Computed values

PBEsol run on Al2Au2Zr, (100) slab, t ≈ 8 Å, outermost Al atoms replaced with Ga finished: mean distance to the closest neighbouring atom = 2.636 Å, thickness between the outermost atoms = 7.988 Å
PBEsol+DMFT run on tetragonal Ge2MnRhSr(100) (space group I-4m2), 4.1 Å thick layer finished: theoretical band gap = 0.0 eV
PBEsol run on rhombohedral AlGa2La4 (space group R-3m) finished: lowest optical phonon frequency at Γ (imaginary shown as negative) = 50.73 cm-1
r2SCAN run on monoclinic As2B4PSb (space group Cm), S_As defect (site 1 of 2), 1 in every 12 substituted finished: substitution energy = 1.6 eV
LDA run on monoclinic Pb3Se2Te(110) (space group P2/m), 3.8 Å thick layer finished: ionisation energy = 4.3 eV
vdW-DF3-opt1 run on cubic silver(I) arsenate (Ag3AsO4) (space group P-43n), Sc_As defect, 1 in every 4 substituted finished: density of states within about 0.4 eV of the Fermi energy = 0.416 states/eV per atom
PBEsol run on KBiSeTe (space group R3m), (11-20) surface, 6.6 Å film finished: ionisation energy = 4.3 eV
PBEsol run on monoclinic AsGaIn2P2 (space group Cm) finished: ΔE_f = -0.2 eV atom⁻¹
r2SCAN run on tetragonal In2KClBr2 (space group I4/mmm, no. 139), substitutional Rb on the K site, 1 in 5 finished: cell length a = 4.628 Å, unit-cell parameter c = 19.73 Å, mean dopant-site bond length (CN = 6) = 3.356 Å, atomic volume change ΔΩ/Ω_0 = 0.725 %
r²SCAN+SOC run on tetragonal LuPb2(110) (space group I4/mmm), 10.9 Å thick layer finished: vacuum work function = 3.9 eV
r²SCAN+rVV10 run on hexagonal molybdenum ditelluride (MoTe2) (space group P-6m2), isolated sheet, 2 monolayers (remark: doubtful) finished: electron effective mass = 0.53 m0
HSE06 run on monoclinic BiK2S4Y (space group P2/m), neutral V_K defect (site 2 of 2), 32-atom simulation cell finished: theoretical maximum gap around the Fermi energy = 2.733 eV, theoretical HOMO-LUMO gap = 0.000 eV